When GaPt₆Rh (space group Fmmm, orthorhombic) is calculated with r2SCAN, the shear modulus is 64.4 GPa, the Young's modulus is 178 GPa, the Poisson ratio is 0.38, the density is 18.6 g/cm³, the hydrostatic bulk modulus is 252 GPa and the universal anisotropy index is 0.81. We ran r2SCAN+rVV10 on C6H8MnO4S2 (space group P21212) and found that its shear modulus is 13.2 GPa, its Young's modulus is 33.5 GPa, its Poisson ratio is 0.27, its density is 2.10 g/cm³, its hydrostatic bulk modulus is 21.0 GPa and its universal anisotropy index is 1.2.